We ran transition-state theory on rev-vdW-DF2//r²SCAN+rVV10 on the reaction O-La(iPrCp)2* + H2O + H2O → O-La(iPrCp)(OH)* + iPrCpH + H2O (co-reactant's ligand exchange; following O-H* + La(iPrCp)3 → O-La(iPrCp)2* + iPrCpH; the grafted La is bonded to two O and two OH of the surface) on hydroxylated α-cristobalite SiO2(101) (single silanols, 4.9 OH/nm²) (1.63 nm² cell) (remark: r2SCAN+rVV10 missed its lab check on barriers; a higher saddle may lie on the way; the products lie above the transition state) and found that its log10 of the first-order rate constant in s⁻¹ for barrier crossing from the adsorbed state at 100 °C is -3.2, its log10 of the first-order rate constant in s⁻¹ for barrier crossing from the adsorbed state at 200 °C is 0.3, its log10 of the first-order rate constant in s⁻¹ for barrier crossing from the adsorbed state at 300 °C is 2.5 and its log10 of the first-order rate constant in s⁻¹ for barrier crossing from the adsorbed state at 400 °C is 4.1.
We ran r2SCAN meta-GGA on an O atom (bonded to 3 Ga; 3.90 Å from the defect) at interstitial H (charge +1; as a hydroxyl; nearest metals Ga at 2.4 Å, Zn at 2.7 Å, In at 2.7 Å, Ga at 2.8 Å and In at 3.2 Å) in amorphous In-Ga-Zn oxide (In:Ga:Zn = 3:2:1) (remark: not checked against measurements; a learned potential made the glass; without the cell's charged background, about 0.2 eV higher per unit of positive charge; with the core hole its sign may differ) and found that its initial-state chemical shift of the O 1s binding energy from its mean in the defect-free film is 0.29 eV and its initial-state O 1s core-level binding energy shift relative to the same atom in the defect-free structure is -0.03 eV.
We ran rev-vdW-DF2 on the reaction Hf(MeCp)2* + H* → Hf(MeCp)* + MeCpH* on Hf/N-terminated HfN(100) (MeCpH: 1-methylcyclopentadiene) (remark: this method puts whole depositions too far uphill) and found that its ΔrE for separately adsorbed species is 0.89 eV.
When the WSi2(001)/Pca2_1-HfO2(001)/WSi2(001) junction in short circuit with Si termination of both electrodes (8 cation planes thick, tetragonal WSi2 strained to fit the film, abrupt single-domain model, polarization counted from cubic fluorite) is calculated with r²SCAN+rVV10 (remark: this method missed its lab check; includes any change in the interface's bonding), the change in electron Schottky barrier height on polarization reversal (P away from minus toward the electrode) is -0.96 eV and the λ_eff of the electrode/film interface is -0.066 angstrom.
When randomly placed interstitial C atoms in CoSi2 (Fm-3m) (2.9 per 100 lattice sites, begun near sites of Co, with those atoms pushed between the sites instead, atoms at rest, averaged over directions) is calculated with PBEsol + Kubo-Greenwood (remark: not checked against measurements), the ρ_res is 90.2 μΩ cm and the ratio of residual resistivity ρ0 to defect content is 31 μΩ cm per % of sites.
We ran PBEsol ΔSCF on r²SCAN+rVV10 geometries on a surface Ir atom (bonded to H and 9 Ir, and to Si of the adsorbate; 0.1 Å above the adsorbate-free surface's top heavy atom; one of 3 alike) beside the adsorbed product of the step SiH3* → SiH2* + H* (earlier: SiH4 dissociates at its bond to H) on bare Ir(111) (coverage 0.98 per nm²) (remark: its lab check passed, but had no case like this; one H had left the Si atom beforehand, which the equation doesn't show; the product may have lower forms) and found that its Ir 4f7/2 binding energy (referenced to the Fermi level, calibrated to one measured line) is 60.48 eV and its Ir 4f7/2 binding energy shift relative to the substrate peak is -0.33 eV.
When a C atom (in C6H12NSi2; bonded to 3 H and Si; C-Si 1.87 Å; one of 2 alike) of reacted SiMe3(NHSiMe3) (split into C6H12NSi2 (on Ti) and 7 × H (on Ti)) on bare Ti(0001) (coverage 0.84 per nm²) is calculated with RPBE ΔSCF on r²SCAN+rVV10 geometries (remark: not checked against measurements; other products may be lower; the hole is probably overscreened in this small cell; a charge-transfer final state, so the main line may lie higher), the core-level C 1s binding-energy shift (relative to C bonded to 3 H and Si in gaseous SiMe3(NHSiMe3), after adding the adsorbate-free surface's work function) is -0.77 eV.
We ran DFT (PBEsol) on rutile-type TiO2 with 1 substitutional Nd on the Ti sublattice and 1 interstitial H per 16-formula-unit cell (lowest arrangement found, stress-free, space group P1) (remark: not checked against measurements; the rutile cell is partly reconstructed; the rutile cell can't hold a distortion that may lower it) and found that its wavenumber of the lowest-lying optic mode at the Brillouin-zone centre (49-atom cell, no LO–TO splitting) is 46 1/cm and its frequency of the hardest optical Γ mode in the 49-atom cell with no LO-TO correction is 3114 1/cm.
When the band of the symmetric Si-Cl stretch of Cl bonded to Si (mixed with the Si-Si stretch of Si bonded to three Cl and Si; the higher in wavenumber of 2 such; one mode per cell) at the reacting site after the step SiCl4(g) → SiCl3* + Cl* (at two bonded surface atoms (bare Si and bare Si)) on Si(110) surface with all other sites capped by H (1.3 nm² cell) is calculated with rev-vdW-DF2 (remark: not checked against measurements; the product may have lower forms), the out-of-plane IR intensity per cell is 41 km/mol.
We ran r2SCAN meta-GGA on a carbon substitutional on oxygen (C_{O}) in rutile SnO2 (net spin 1 μB at charge +5 and 0 μB at charge +4, in a metastable form at charge +5) (remark: it has rearranged away from the named sites; one charge is never the lowest (negative U); the same atoms are lower as another defect; an unsure charge correction; one charge would lose its carrier to a band; such barriers missed their lab check, and real ones can be far lower) and found that its classical h⁺ capture barrier (CCD curve crossing, q_initial = +4) is 0.47 eV.
When one H2 molecule in silicon-rich hydrogenated amorphous silicon nitride (SiN:H) with 13% H (modelled as Si52N56H16) (at one cell's bottleneck, centred 1.35 Å from the nearest atom of the undisturbed glass, closest contact H to H 1.55 Å) is calculated with PBE0-D3(BJ) on r²SCAN+rVV10 geometries (remark: not checked against measurements; the glass is a bond-switching model; what the saddle joins is unconfirmed; a lower path may be missing; the top is approximate, as no saddle converged), the ETS − E_gas for permeation (TS: highest point of the easiest path through the glass, gas: free-gas reference state) is 1.94 eV and the energy barrier for diffusion along the easiest path through the glass (highest point minus lowest-energy site) is 2.09 eV.
We ran PBEsol ΔSCF on r²SCAN+rVV10 geometries on a surface Al atom (bonded to 3 N, and to As of the adsorbate; level with the adsorbate-free surface's top heavy atom; one of 2 alike) beside reacted AsH3 (split into AsH2 (on Al) and H (on N)) on AlN(10-10) (clean surface) (coverage 1.08 per nm²) (remark: its lab check passed, but had no case like this; other products may be lower) and found that its Al 2p3/2 binding energy shift relative to the substrate peak is 0.22 eV.
When a gold substitutional on boron (Au_{B}) in Al7BN8 (Cm, #8) (an ordered alloy) is calculated with r2SCAN meta-GGA (remark: the spin is unsure), the no. of unpaired e⁻ (charge +2) is 2, the no. of unpaired e⁻ (charge -1) is 1, the no. of unpaired e⁻ (charge -2) is 0.0, the local magnetic moment on the Au atom in charge state +2, within its PAW sphere is 0.39 μB and the local magnetic moment on the Au atom in charge state -1, within its PAW sphere is 0.34 μB.
We ran HSE06 on r²SCAN geometries on an In atom (bonded to 4 O and 1 H; to 5 O without the defect; 1.95 Å from the defect) at an O vacancy holding one H (charge +1; as H on metal; the missing O was bonded to 1 In and 2 Ga; nearest metals Ga at 1.7 Å, In at 2.2 Å, Ga at 2.4 Å, In at 3.2 Å and Ga at 3.6 Å) in amorphous oxide of In and Ga in the atomic ratio 1:2 (remark: such values missed their lab check, which had only other elements; a learned potential made the glass) and found that its ¹¹⁵In nuclear quadrupole coupling constant (C_Q) is -100 MHz.
When a palladium substitutional on zirconium (Pd_{Zr}) in Pb2ZrTiO6 (R3m, #160) is calculated with r2SCAN meta-GGA (remark: the spin is unsure; this charge state isn't settled), the local magnetic moment on the Pd atom in charge state -2, within its PAW sphere is 1.32 μB.
When the etch step *TiCl + HCl(g) → *TiCl-Cl + H (on 1 O) (HCl splitting its H-Cl bond; once the site has reacted with 1 HCl) on clean rutile TiO2(110) surface (1.15 nm² cell) is calculated with r²SCAN+rVV10 (remark: not checked against measurements; other bonds change too; sensitive to the slab's thickness), the E(product) − E(separated reactants) is -1.30 eV.